monoclinic AgYSe2 (P2/m, monoclinic) was studied in r²SCAN, where its mean distance from the Se site to its 5 nearest neighbours equals 2.805 Å.